DFT results

With HSE06, we obtain for triclinic PtS2Br6 [P-1] a calculated direct band gap of 2.35 eV.

Calculations on Co3ZnH [R3m] with PBEsol yield an atomic volume of 9.1 Å3/atom.

Calculations on hexagonal LiBaBi [P63/mmc] with HSE06 yield a calculated direct band gap of 1.16 eV and a ρ of 5.88 g cm⁻³.

With r2SCAN+U, we obtain for CoCrVO7 [P-1] (element: Li) an average lithium insertion voltage of 4.24 V and a Li insertion capacity of 95 mAh/g.